EAM (force field) run on A15 Ti3Pd finished: mean atomic volume = 18 Å^3/atom
MACE-MPA-0 (machine-learned potential) run on Ba2AlO3Cl [P4/nmm] finished: mean atomic volume = 18 Å^3/atom
r²SCAN run on WAg5 [R32, rhombohedral] finished: mean atomic volume = 17 Å^3/atom
MACE-MPA-0 (machine-learned potential) run on GaSbTa2O8 [P2] finished: mean atomic volume = 12 Å^3/atom